When an O atom (bonded to 2 Ga and 1 Zn; 3.71 Å from the defect) at interstitial H (charge +1; as a hydroxyl; nearest metals Ga at 2.4 Å, In at 2.7 Å, Ga at 3.3 Å, Zn at 3.5 Å and Ga at 3.7 Å) in low-density non-crystalline InGaZnO₄ (mass density 4.75 g/cm³) is calculated with DFT-r2SCAN (remark: such values missed their lab check; a learned potential made the glass), the ¹⁷O quadrupole coupling C_Q (eQV_zz/h) is 5.26 MHz and the quadrupolar asymmetry parameter ηQ is 0.21.